DFT results

Task: estimate the DFT-PBEsol result for stishovite (silicon dioxide) in P4_2/mnm, No. 136 (remark: doubtful).
Answer: relative total energy (P3221 phase taken as zero) 59.09 meV per atom